Simulation summary

compound, case, theory, remark, result
"hydrolysis of Si-O in the SiF2-O linkage of the SiF2O(SiH2O) ring (cluster model of strained SiO2) by water with H3PO4 assisting, in aqueous solution", "plus 3 explicit H2O, etchant conc. 1 M, proceeding associatively", ωB97M-V/C-PCM//B3LYP-D4, "this method missed its lab check; in ωB97M-V/SMD it lies below a neighboring minimum, so is no barrier from that side", "ΔG‡ of TS2 (Si–O scission with 2 H transfers, 25 °C) measured from the separated reactants -31.0 kJ mol⁻¹"
F⁻-mediated splitting of Si(OSiH3)F2-OSiH3 (SiO2 model cluster) at its Si–O bond under aqueous conditions, "1 further explicit water, etchant at 1 mol/L, associative path", ωB97M-V/C-PCM//B3LYP-D4, "this method missed its lab check; in ωB97M-V/SMD it lies below a neighboring minimum, so is no barrier from that side; with so few waters the separated reactants lie too high, so the etchant seems too reactive", "ΔG_TS2 relative to the free reactants (Si-O bond forming, T = 25 °C) -23.2 kJ mol⁻¹"
the aqueous cleavage of the Y-O bond of YF2(H2O)-OY(OH)2(H2O) (a cluster model of Y2O3) by HF2⁻, "3 further explicit waters, etchant at 1 mol/L, a path on which the metal first binds the new group", r2SCAN-D4/SMD//B3LYP-D4, "this method missed its lab check; includes the metal's uptake of water; the metal may hold too few waters; forms with a further bridge, which can be much lower, were left out", "ΔG_TS2 relative to the free reactants (Y-F bond forming, T = 25 °C) -105.2 kJ mol⁻¹"
aqueous oxidation of the Si-Si bond of Si(OH)3-SiH2PH2 (a cluster model of phosphorus-doped silicon) by H2O2, "1 M etchant, +3 explicit H2O, multi-step oxidation", ωB97M-V/C-PCM//B3LYP-D4, "this method missed its lab check; in ωB97M-V/SMD it lies below a neighboring minimum, so is no barrier from that side", "ΔG of TS2 vs. separated reactants (H transfer, 25 °C) 63.8 kJ mol⁻¹"
Si-H oxidation of SiH(OH)2-H by CH3COOOH(aq), "1 M etchant, +3 explicit H2O, multi-step oxidation", ωB97M-V/C-PCM//B3LYP-D4, "this method missed its lab check; in ωB97M-V/SMD it lies below a neighboring minimum, so is no barrier from that side", "ΔG(TS2, 2 H transfers) vs. separated reactants at 25 °C 75.3 kJ mol⁻¹"
"Si(OH)2F–OSi(OH)3 + H2O (aqueous Si–O cleavage, SiO2 cluster model)", "associative route in pure H₂O, 2 explicit waters in addition to the reactants", ωB97M-V/C-PCM//B3LYP-D4, "this method missed its lab check; in ωB97M-V/SMD it lies below a neighboring minimum, so is no barrier from that side", "ΔG of TS2 vs. separated reactants (H transfer, 25 °C) 52.9 kJ mol⁻¹; Gibbs free energy of TS3 (H transfer) relative to the separated reactants at 25 °C 57.7 kJ mol⁻¹"
hydrolytic cleavage of the Si-O bond in aqueous Si(CH3)(OH)2-OSiH3 (a cluster representing a low-k OSG dielectric), "associative route in pure H₂O, 2 explicit waters in addition to the reactants", DLPNO-CCSD(T)/CBS//B3LYP-D4 plus ωB97M-V/SMD solvation, "this method missed its lab check; in ωB97M-V/SMD it lies below a neighboring minimum, so is no barrier from that side", "ΔG of TS2 vs. separated reactants (H transfer, 25 °C) 120.2 kJ mol⁻¹"
oxidation of the Si-H linkage of cluster SiH(NH2)2-H (H-rich nitride/polysilazane model) by H2O2 in H2O, "1 M etchant, +3 explicit H2O, multi-step oxidation", ωB97M-V/SMD//B3LYP-D4, "this method missed its lab check; in ωB97M-V/SMD it lies below a neighboring minimum, so is no barrier from that side", "ΔG(TS2, 2 H transfers) vs. separated reactants at 25 °C 47.2 kJ mol⁻¹"
the aqueous cleavage of the Zr-N bond of Zr(OH)3-NH2 (a cluster model of the oxidised surface of a nitride of Zr) by HCl, "3 further explicit waters, etchant at 1 mol/L, its parts already together, a path on which the metal first binds the new group", ωB97M-V/SMD//B3LYP-D4, this method missed its lab check; includes the metal's uptake of water; the metal may hold too few waters, "ΔG(TS2) relative to separated reactants at 25 °C, Zr–O forms and Zr–N breaks -94.7 kJ mol⁻¹"
"aqueous cleavage of the In-O bond of In(OH)2(H2O)-OZn(OH)(H2O)2 (a cluster model of an oxide of In, Ga, Zn or Sn, such as IGZO or ITO) by H2O2 (keeping its O-O bond)", "pathway with the entering group first bound to the metal, at 1 M etchant with 3 more explicit waters", r2SCAN-D4/SMD//B3LYP-D4, "this method missed its lab check; in ωB97M-V/SMD it lies below a neighboring minimum, so is no barrier from that side; includes the metal's uptake of water; the metal may hold too few waters; forms with a further bridge, which can be much lower, were left out", "ΔG of TS2 vs. separated reactants (H transfer, 25 °C) -30.5 kJ mol⁻¹"
Zr-O bond breaking by H3PO4(aq) in ZrO2 modeled as a Zr(OH)3-OZr(OH)3 cluster, "pathway with the entering group first bound to the metal, at 1 M etchant with 4 more explicit waters", ωB97M-V/C-PCM//B3LYP-D4, "this method missed its lab check; in ωB97M-V/SMD it lies below a neighboring minimum, so is no barrier from that side; includes the metal's uptake of water; the metal may hold too few waters; forms with a further bridge, which can be much lower, were left out", "ΔG of TS2 vs. separated reactants (H transfer, 25 °C) -130.0 kJ mol⁻¹"
the aqueous cleavage of the Ge-Si bond of Ge(OH)3-SiH3 (a cluster model of SiGe) by acid hydrolysis with H3O⁺, "3 further explicit waters, etchant at 1 mol/L, dissociative path", ωB97M-V/SMD//B3LYP-D4, "this method missed its lab check; no saddle was found, so a constrained structure stands in for it; probably too high, as the hydronium must stay beside the bond", Gibbs free energy of TS2 (Ge–O bond formation with H transfer) relative to the separated reactants at 25 °C 179.1 kJ mol⁻¹
"B–N bond rupture of B(NH2)2–NHB(NH2)2, a boron nitride cluster model, by water-solvated HF", "plus 3 explicit H2O, etchant conc. 1 M, proceeding associatively", LC-ωPBE-D3(BJ)/SMD//B3LYP-D4, "this method missed its lab check; in ωB97M-V/SMD it lies below a neighboring minimum, so is no barrier from that side", "ΔG of TS2 vs. separated reactants (H transfer, 25 °C) 18.3 kJ mol⁻¹; Gibbs free energy of TS3 (H transfer) relative to the separated reactants at 25 °C 16.1 kJ mol⁻¹"
OH⁻ + N(CH3)4⁺ cleavage of GeH3-H at its Ge-H bond in water, "3 extra explicit H2O, [preassociated etchant] = 1 M, associative mechanism", ωB97M-V/SMD//B3LYP-D4, "this method missed its lab check; no saddle was found, so a constrained structure stands in for it", Gibbs energy of the Ge–H cleavage transition state (TS2) at 25 °C measured from the reactants at infinite separation 112.4 kJ mol⁻¹
Si-O bond cleavage of the [SiF3-OAl(OH)3]⁻ cluster (model of Al silicate) by H3PO4 (aq), "plus 3 explicit H2O, etchant conc. 1 M, proceeding associatively", LC-ωPBE-D3(BJ)/SMD//B3LYP-D4, "this method missed its lab check; in ωB97M-V/SMD it lies below a neighboring minimum, so is no barrier from that side; includes the metal's uptake of water; the metal may hold too few waters; forms with a further bridge, which can be much lower, were left out", "ΔG of TS2 vs. separated reactants (H transfer, 25 °C) 3.3 kJ mol⁻¹"
oxidation reaction between H2O2(aq) and the germanium-silicon bond of Ge(OSiH3)2(SiH3)-SiH3 (cluster representation of SiGe with its native oxide on top), "1 M etchant, +3 explicit H2O, multi-step oxidation", PBE0-D3(BJ)/SMD//B3LYP-D4, "this method missed its lab check; no saddle was found, so a constrained structure stands in for it; in ωB97M-V/SMD it lies below a neighboring minimum, so is no barrier from that side", Gibbs energy of the Ge–Si cleavage transition state (TS2) at 25 °C measured from the reactants at infinite separation 73.9 kJ mol⁻¹
the aqueous cleavage of the Si-N bond of Si(NH2)2(OH)-NHSiH3 (a cluster model of silicon nitride) by HF, "2 further explicit waters, etchant at 1 mol/L, associative path", ωB97M-V/SMD//B3LYP-D4, "this method missed its lab check; in ωB97M-V/SMD it lies below a neighboring minimum, so is no barrier from that side", "ΔG of TS2 vs. separated reactants (H transfer, 25 °C) -6.6 kJ mol⁻¹; Gibbs free energy of TS3 (H transfer) relative to the separated reactants at 25 °C -8.8 kJ mol⁻¹; Gibbs free energy of TS5 (H transfer) relative to the separated reactants at 25 °C -18.6 kJ mol⁻¹"
"oxidation of the Si-Si bond of cluster-model SiGe, Si(OH)3-Si(SiH3)2GeH3, by peracetic acid (PAA) in water", "1 M etchant, +3 explicit H2O, multi-step oxidation", ωB97M-V/SMD//B3LYP-D4, "this method missed its lab check; in ωB97M-V/SMD it lies below a neighboring minimum, so is no barrier from that side", "ΔG of TS2 vs. separated reactants (H transfer, 25 °C) 48.5 kJ mol⁻¹"
aqueous-phase Si–O bond breaking in the Si(OH)3-OB(OH)2 borosilicate-glass cluster model by two molecules of HF, "3 extra explicit H2O, [preassociated etchant] = 1 M, associative mechanism", r2SCAN-D4/SMD//B3LYP-D4, "this method missed its lab check; in ωB97M-V/SMD it lies below a neighboring minimum, so is no barrier from that side", "ΔG of TS2 vs. separated reactants (H transfer, 25 °C) 21.1 kJ mol⁻¹"
aqueous cleavage of the Hf-N bond of Hf(NH2)3-NHHf(NH2)3 (a cluster model of a nitrogen-rich nitride of Hf) by HF2⁻, "pathway with the entering group first bound to the metal, at 1 M etchant with 3 more explicit waters", ωB97M-V/C-PCM//B3LYP-D4, "this method missed its lab check; includes the metal's uptake of water; the metal may hold too few waters; forms with a further bridge, which can be much lower, were left out", "ΔG of TS2 vs. separated reactants (H transfer, 25 °C) -369.4 kJ mol⁻¹; ΔG of the second intermediate vs. separated reactants (bond intact, new ligand other than H2O on the metal, 25 °C) -366.1 kJ mol⁻¹; free energy of the Hf–F bond-forming transition state TS3 relative to the isolated reactants at 25 °C -334.4 kJ mol⁻¹"
HF2⁻-induced splitting of Si(OSiH3)(OH)2-OSiH3 (SiO2 model cluster) at its Si–O bond under aqueous conditions, "plus 2 explicit H2O, etchant conc. 1 M, proceeding associatively", ωB97M-V/SMD//B3LYP-D4, "this method missed its lab check; in ωB97M-V/SMD it lies below a neighboring minimum, so is no barrier from that side", "ΔG of TS2 vs. separated reactants (H transfer, 25 °C) 30.9 kJ mol⁻¹"
"Si-H scission by HF (aq., SiH(SiH3)2-H cluster for Si)", "plus 2 explicit H2O, etchant conc. 1 M, proceeding associatively", PBE0-D3(BJ)/SMD//B3LYP-D4, "this method missed its lab check; in ωB97M-V/SMD it lies below a neighboring minimum, so is no barrier from that side", Gibbs free energy of TS2 (Si–H bond cleavage with H transfer) relative to the separated reactants at 25 °C 109.0 kJ mol⁻¹
NH3-assisted oxidation by H2O2 in water of the Ge-Si bond in a Ge(OH)3-SiH3 cluster representing SiGe, "3 extra waters included explicitly, relative to the preassociated etchant at 1 M, multistep oxidation path", r2SCAN-D4/SMD//B3LYP-D4, "this method missed its lab check; no saddle was found, so a constrained structure stands in for it", Gibbs energy of the Ge–Si cleavage transition state (TS2) at 25 °C measured from the reactants at infinite separation 15.0 kJ mol⁻¹
"the aqueous cleavage of the Si-Si bond of Si(OH)F-Si on an edge of a ten-atom cage cut from silicon and capped with H, as on a (100) face (a cluster model of silicon) by acid hydrolysis with H3O⁺", "3 further explicit waters, etchant at 1 mol/L, associative path", PBE0-D3(BJ)/SMD//B3LYP-D4, "this method missed its lab check; in ωB97M-V/SMD it lies below a neighboring minimum, so is no barrier from that side; probably too high, as the hydronium must stay beside the bond", "ΔG of TS2 vs. separated reactants (H transfer, 25 °C) 89.0 kJ mol⁻¹; Gibbs free energy change at 25 °C from the separated reactants to transition state 4 (in which 2 H transfers occur) 102.4 kJ mol⁻¹"
OH⁻-induced splitting of Al(OH)2(H2O)-PH2 (AlP model cluster) at its Al–P bond under aqueous conditions, "3 more waters included explicitly, 1 mol dm⁻³ etchant, proceeds by hydrolysis", ωB97M-V/SMD//B3LYP-D4, "this method missed its lab check; in ωB97M-V/SMD it lies below a neighboring minimum, so is no barrier from that side; includes the metal's uptake of water; the metal may hold too few waters", "ΔG of TS2 vs. separated reactants (H transfer, 25 °C) -61.4 kJ mol⁻¹"
the aqueous cleavage of the Si-O bond of SiH(GeH3)2-OH (a cluster model of SiGe) by HF with H3O⁺, "3 further explicit waters, etchant at 1 mol/L, its parts already together, associative path", ωB97M-V/C-PCM//B3LYP-D4, "this method missed its lab check; no saddle was found, so a constrained structure stands in for it", Gibbs energy of the Si–O cleavage transition state (TS2) at 25 °C measured from the reactants at infinite separation 22.2 kJ mol⁻¹
neutral Si–N hydrolysis of SiF3-NHSi(NH2)3 (Si3N4 cluster model) in water, "associative route in pure H₂O, 3 explicit waters in addition to the reactants", PBE0-D3(BJ)/SMD//B3LYP-D4, "this method missed its lab check; in ωB97M-V/SMD it lies below a neighboring minimum, so is no barrier from that side", "ΔG of TS2 vs. separated reactants (H transfer, 25 °C) -0.4 kJ mol⁻¹"
OH⁻-mediated Si–N bond breaking in the Si(NH2)3-NH2 cluster model of silicon nitride in water, "plus 6 explicit H2O, etchant conc. 1 M, proceeding associatively", ωB97M-V/SMD//B3LYP-D4, "this method missed its lab check; in ωB97M-V/SMD it lies below a neighboring minimum, so is no barrier from that side", "ΔG of TS2 vs. separated reactants (H transfer, 25 °C) 26.4 kJ mol⁻¹; ΔG‡ for Si-N cleavage with H transfer via TS3 measured from the separated reactants at 25 °C 9.0 kJ mol⁻¹"
hydrolytic cleavage of the Si-C bond in aqueous Si(OH)3-CH3 (a cluster representing a low-k OSG dielectric), "6 further explicit H2O molecules, in water alone, dissociative path", r2SCAN-D4/SMD//B3LYP-D4, "this method missed its lab check; no saddle was found, so a constrained structure stands in for it", "ΔG_TS2 relative to the free reactants (Si-O bond forming, T = 25 °C) 117.4 kJ mol⁻¹"
F⁻-mediated splitting of SiF3-OSi(OH)3 (SiO2 model cluster) at its Si–O bond under aqueous conditions, "without additional explicit water molecules, etchant 1 mol L⁻¹, associative route", ωB97M-V/C-PCM//B3LYP-D4, "this method missed its lab check; no saddle was found, so a constrained structure stands in for it; in ωB97M-V/SMD it lies below a neighboring minimum, so is no barrier from that side; with so few waters the separated reactants lie too high, so the etchant seems too reactive", Gibbs energy of the Si–O cleavage transition state (TS2) at 25 °C measured from the reactants at infinite separation 47.8 kJ mol⁻¹
the aqueous cleavage of the Ga-As bond of Ga(OH)2(H2O)-AsH2 (a cluster model of GaAs) by water, "3 further explicit waters, in pure water, hydrolysis", LC-ωPBE-D3(BJ)/SMD//B3LYP-D4, "this method missed its lab check; in ωB97M-V/SMD it lies below a neighboring minimum, so is no barrier from that side; includes the metal's uptake of water; the metal may hold too few waters", Gibbs energy of the Ga–As cleavage transition state (TS2) at 25 °C measured from the reactants at infinite separation 20.1 kJ mol⁻¹
"H2O2-mediated cleavage of the Ge–N bond in aqueous solution (O–O bond preserved, oxidised germanium nitride surface modelled as a GeF3-NHGe(OH)3 cluster)", "plus 3 explicit H2O, etchant conc. 1 M, proceeding associatively", r2SCAN-D4/SMD//B3LYP-D4, "this method missed its lab check; in ωB97M-V/SMD it lies below a neighboring minimum, so is no barrier from that side", "ΔG of TS2 vs. separated reactants (H transfer, 25 °C) -19.1 kJ mol⁻¹; Gibbs free energy of TS5 (H transfer) relative to the separated reactants at 25 °C -71.5 kJ mol⁻¹"